* Mg2FeAl3S8 (space group Imm2): DFT (r2SCAN) computed least direct gap 1.08 eV